| formula | case | functional | remark | ⁶⁷Zn NQCC (C_Q) [MHz] |
|---|---|---|---|---|
| low-density amorphous InGaZnO4 (5.53 g/cm³) | Zn atom (bonded to 4 O at 1.84 to 2.03 Å), quenched, defect-free, sample ID 7 | r2SCAN with semicore states | such values missed their lab check; a learned potential made the glass | -30.5 |